{"formula": "Cu", "sg": "Fm-3m", "case": "cleavage through a sheet of Rh on Cu sites in the (100) plane, 3.92 Rh per nm² or 1 per 4 primitive cells of the plane, neutral cell, cut between atomic planes 1.79 Å apart", "xc": "r2SCAN", "remark": "this method missed its lab check", "relaxed ΔW_sep per Rh atom (bulk-to-surface E_seg, negative if embrittling) [eV]": 0.37, "relative change in relaxed work of separation with respect to the pure crystal [%]": 6.7}